Computed values

[r²SCAN + harmonic transition-state theory] regular indium–oxygen bond near the interface of amorphous SiO2 deposited on amorphous InGaZnO4 (model 2), 0.4 Å into the amorphous SiO2 from interface 1, total charge 0, reaction: In-O + NH3 → In-NH2 + H-O (remark: one path at one site in one model; the bonds that change differ from those named; may include a change elsewhere in the stack; only H's modes are counted, with one too many at the saddle; no tunnelling; not checked against measurements): KIE (k_H/k_D) of the forward reaction at 125 °C = 1.2, KIE (k_H/k_D) of the forward reaction at 400 °C = 1.1, KIE (k_H/k_D) of the reverse reaction at 125 °C = 1.0, KIE (k_H/k_D) of the reverse reaction at 400 °C = 1.0
[r²SCAN + harmonic transition-state theory] O vacancy near an interface of the HfO2/SiO2/Si(001) stack, 4.5 Å into the amorphous HfO2 from interface 2, the first interface of SiO2 with HfO2, total charge +1, reaction: H in the O vacancy → the vacancy + H on a nearby anion (remark: one path at one site in one model; only H's modes are counted; no tunnelling; not checked against measurements): KIE (k_H/k_D) of the forward reaction at 125 °C = 2.1, KIE (k_H/k_D) of the forward reaction at 400 °C = 1.7, KIE (k_H/k_D) of the reverse reaction at 125 °C = 4.2, KIE (k_H/k_D) of the reverse reaction at 400 °C = 2.5
[r²SCAN + harmonic transition-state theory] an O vacancy near the interface of SiO2 on 4H-SiC(11-20), 0.0 Å into the amorphous SiO2 from interface 1, total charge 0, reaction: Si-Si + H2 → Si-H + H-Si (remark: one path at one site in one model; may include a change elsewhere in the stack; the reactants have a lower arrangement; only H's modes are counted; no tunnelling; not checked against measurements): KIE (k_H/k_D) of the forward reaction at 125 °C = 2.1, KIE (k_H/k_D) of the forward reaction at 400 °C = 2.1
[r²SCAN + harmonic transition-state theory] a Si dangling bond (backed by three O) near the interface of SiO2 on Si(001) (model 2), 2.6 Å into the amorphous SiO2 from interface 1, total charge 0, reaction: Si• + H2O → Si-OH + H (remark: one path at one site in one model; only H's modes are counted; no tunnelling; not checked against measurements): KIE (k_H/k_D) of the forward reaction at 125 °C = 5.2, KIE (k_H/k_D) of the forward reaction at 400 °C = 2.8, KIE (k_H/k_D) of the reverse reaction at 125 °C = 0.8, KIE (k_H/k_D) of the reverse reaction at 400 °C = 1.1
[r²SCAN + harmonic transition-state theory] O vacancy near the interface of the (001) face of monoclinic HfO2 on amorphous SiO2, 0.2 Å into the monoclinic HfO2 from interface 1, total charge +2, reaction: H in the O vacancy + H on a nearby anion → the vacancy + H2 (remark: one path at one site in one model; the bonds that change differ from those named; may include a change elsewhere in the stack; more than one step, with one saddle converged; only H's modes are counted; no tunnelling; not checked against measurements): KIE (k_H/k_D) of the forward reaction at 125 °C = 3.0, KIE (k_H/k_D) of the forward reaction at 400 °C = 2.0, KIE (k_H/k_D) of the reverse reaction at 125 °C = 1.1, KIE (k_H/k_D) of the reverse reaction at 400 °C = 1.4
[r²SCAN + harmonic transition-state theory] near-interface Ge dangling bond with three Ge back-bonds at GeO2/Ge(001), 0.9 Å into the Ge from interface 1, total charge -1, reaction: Ge-H + H in a bond of the channel → bare Ge + H2 (remark: one path at one site in one model; the bonds that change differ from those named; only H's modes are counted; no tunnelling; not checked against measurements): KIE (k_H/k_D) of the forward reaction at 125 °C = 2.7, KIE (k_H/k_D) of the forward reaction at 400 °C = 1.9, KIE (k_H/k_D) of the reverse reaction at 125 °C = 3.3, KIE (k_H/k_D) of the reverse reaction at 400 °C = 2.5
[r²SCAN + harmonic transition-state theory] O vacancy near the interface of SiO2 on Si0.75Ge0.25(001) strained to Si, 5.7 Å into the amorphous SiO2 from interface 1, total charge 0, reaction: Si-Si + H2O → Si-OH + H-Si (remark: one path at one site in one model; only H's modes are counted, with one too many at the saddle; no tunnelling; not checked against measurements): KIE (k_H/k_D) of the forward reaction at 125 °C = 1.8, KIE (k_H/k_D) of the forward reaction at 400 °C = 1.4, KIE (k_H/k_D) of the reverse reaction at 125 °C = 1.0, KIE (k_H/k_D) of the reverse reaction at 400 °C = 1.0
[r²SCAN + harmonic transition-state theory] an O vacancy near the interface of amorphous Al2O3 on amorphous InGa3Zn2O8, 4.9 Å into the amorphous InGa3Zn2O8 from interface 1, total charge +1, reaction: H in the O vacancy → the vacancy + H on a nearby anion (remark: one path at one site in one model; only H's modes are counted; no tunnelling; not checked against measurements): KIE (k_H/k_D) of the forward reaction at 125 °C = 1.9, KIE (k_H/k_D) of the forward reaction at 400 °C = 1.6, KIE (k_H/k_D) of the reverse reaction at 125 °C = 6.3, KIE (k_H/k_D) of the reverse reaction at 400 °C = 3.0